{"compound": "amorphous InGaZnO4 with a low mass density of 5.24 g cm⁻³", "system": "O atom (bonded to 2 Ga and 1 Zn; to 1 In, 2 Ga and 1 Zn without the defect; 2.51 Å from the defect) at an O vacancy with one H 2.5 Å away (charge -1; as H on metal; the missing O was bonded to 1 In and 2 Zn; the metals nearest to the vacant site are Zn at 1.2 Å, In at 1.9 Å, Zn at 2.8 Å, Ga at 3.1 Å and Ga at 3.4 Å)", "method": "r2SCAN", "remark": "such values missed their lab check; a learned potential made the glass; metals trap two of the electrons, and in HSE06 such forms are almost never as stable as charge +1", "¹⁷O C_Q [MHz]": 3.98, "η (EFG)": 0.69}
{"compound": "polar orthorhombic (Pca21) Hf0.5Zr0.5O2 with Sr on 6.25% of the cation sites and Ta on 12.5% of the cation sites", "system": "stress-free, one quasi-random Hf13Zr13Ta4Sr2O64 cell, uniform polarization reversal with oxygen crossing the cation planes, through Pbcm", "method": "PBEsol", "remark": "the same calculation in r2SCAN+rVV10 missed its lab check; real films switch at far lower fields", "intrinsic Ec from the steepest slope of the path (forward) [MV/cm]": 14.6, "homogeneous-switching coercive field from the path's steepest slope, backward [MV/cm]": 16.7}